{"compound": "Mn2Al2SiGe", "space_group": "Imma", "method": "HSE06", "remark": "doubtful", "energy of mixing ΔE_mix (reference states: MnAlGe and MnAlSi, both in space group P4/nmm) [meV atom⁻¹]": 4.122}